We ran HSE06 ΔSCF on r2SCAN+rVV10 geometries on a surface O atom (bonded to H and Si, and to Hf of the adsorbate; level with the adsorbate-free surface's top heavy atom) beside the adsorbed product of the step O-HfCl3* + glycol → O-HfCl2(OCH2CH2OH)* + HCl (earlier: HfCl4 binds at O-H and loses Cl as HCl) on α-cristobalite SiO2(101) with 4.9 single silanols per nm² (coverage 0.61 per nm²) (remark: its lab check passed, but had no case like this; the product may have lower forms) and found that its O 1s core-electron binding energy (CEBE) from the adsorbate-free substrate's vacuum level on a scale anchored to one measured line is 539.59 eV and its O 1s binding energy shift relative to the substrate peak is 1.64 eV.